DFT results

r²SCAN+rVV10 predicts that one H2O molecule in densified glassy SiO2 (most favorable site in one cell, center to nearest glass atom 2.06 Å before insertion, shortest contact after insertion 1.47 Å for H–O) (remark: not checked against measurements; the glass is a bond-switching model) has an E_sol (vs. free gas, < 0 if bound) of -0.46 eV and a zero-point correction to the dissolution energy of 0.15 eV.